{"formula": "PSr2 (001)", "sg": "Fd-3m", "case": "6.2 Å thick film", "xc": "r2SCAN meta-GGA", "surface energy σ [J m-2]": 0.44}
{"formula": "Al2CaNi3", "sg": "P6/mmm", "case": "neutral Ni vacancy (VNi), supercell size: 36 atoms, reference: pure elements", "xc": "BEEF-vdW", "remark": "doubtful: it includes the strain energy of another functional's geometry", "defect formation energy [eV]": 1.56}
{"formula": "NiO4V (001)", "sg": "C2/m", "case": "18.0 Å thick film", "xc": "HSE06 hybrid DFT", "largest local spin magnetic moment μ_spin [μB]": 1.016}
{"formula": "Ag5Al3 (11-20)", "sg": "R3m", "case": "5.8 Å thick film", "xc": "r²SCAN+D3(BJ)-ATM", "work function φ [eV]": 4.11}
{"formula": "ordered YSc2.5In0.5N4", "sg": "R3m", "case": "substitutional P on the N site (PN) (site 3 of 8), site fraction 1/24", "xc": "r2SCAN meta-GGA", "unit-cell edge length a [Å]": 3.297, "lattice parameter c [Å]": 64.37, "doped-site bond distance d_avg, averaged over the 6 nearest neighbours [Å]": 2.557, "volume change per atom [%]": 2.300}
{"formula": "Nb5Se4 (101)", "sg": "I4/m", "case": "6.4 Å thick film", "xc": "r2SCAN meta-GGA", "DOS within ~0.2 eV of EF [states/eV per atom]": 0.481}
{"formula": "MgSSe2Zn2", "sg": "I-4m2", "xc": "DFT (PBEsol)", "incompressibility [GPa]": 62}
{"formula": "Sc5GeS5", "sg": "C2/m", "case": "Se substituting for S (site 2 of 3), 1 in 20", "xc": "r²SCAN+SOC", "remark": "doubtful: it includes the strain energy of another functional's geometry", "substitutional energy [eV]": 0.54}
{"formula": "scandium arsenide", "sg": "P63/mmc", "case": "substitutional Ti on the Sc site (TiSc), site fraction 1/16", "xc": "DFT (PBEsol)", "substitutional energy [eV]": 0.94}
{"formula": "InNiO3", "sg": "R3c", "case": "substitutional Co on the Ni site (CoNi), site fraction 1/8", "xc": "vdW-DF2", "remark": "doubtful: it includes the strain energy of another functional's geometry", "substitutional energy [eV]": -0.47}
{"formula": "Ag6BaIn6", "sg": "C2/m", "case": "neutral In vacancy (VIn) (site 2 of 3), supercell size: 26 atoms, reference: pure elements", "xc": "SOGGA", "remark": "doubtful: it includes the strain energy of another functional's geometry", "defect formation energy [eV]": 1.60}
{"formula": "CuInTe2", "sg": "I-42d", "case": "Mn substituting for In, 25% Mn", "xc": "PBEsol+U", "remark": "doubtful: the moment doesn't fit the electron count, so bands are partly filled on this k-mesh", "total spin magnetic moment of the cell [μB]": 4.23, "largest local spin magnetic moment μ_spin [μB]": 4.364}